## otherwise hydrogen-terminated Ge(110) surface, reaction H2S(g) → SH* + H* (dissociative adsorption) at two bonded surface atoms (bare Ge and bare Ge), in-plane supercell area 1.36 nm²
HSE06-D3(BJ)//r²SCAN+rVV10 with a CCSD(T) cluster correction results
remark: not checked against measurements
E_ads before reaction (negative = bound): -0.71 eV
ΔE_rxn from the separated reactants to the product: -1.91 eV